First-principles data

| Compound | Symmetry | System | Theory | Result |
|---|---|---|---|---|
| AgLaSn | P6₃/mmc, no. 194 | on the lattice of MgLaSn | DFT (PBEsol) | average DOS within approximately ±0.2 eV of the Fermi level 0.676 states/eV per atom; unscreened plasma energy averaged over polarisation directions 3.120 eV; ωp (basal plane) 2.977 eV; intraband plasma energy for polarisation parallel to the c axis 3.387 eV; ⟨ρλ⟩ (orientational average) 20.63 10⁻¹⁶ Ω m²; basal-plane ρλ 25.59 10⁻¹⁶ Ω m² |
| ZrZnIn₂ | P4/mmm, no. 123 | - | r2SCAN+SOC | average DOS within approximately ±0.2 eV of the Fermi level 0.242 states/eV per atom; Fermi velocity averaged over the Fermi surface 8.775 10⁵ m/s |
| V₅Ni | Cmmm, no. 65 | on the lattice of V5Pt | DFT (PBEsol) | average DOS within approximately ±0.2 eV of the Fermi level 1.212 states/eV per atom |
| TaCoGe | P4/nmm, no. 129 | +1.5% uniaxial strain along [001] | HISS | average DOS within approximately ±0.2 eV of the Fermi level 0.275 states/eV per atom; strain energy per atom 3.387 meV/atom; σ (uniaxial, tension positive) 5.122 GPa |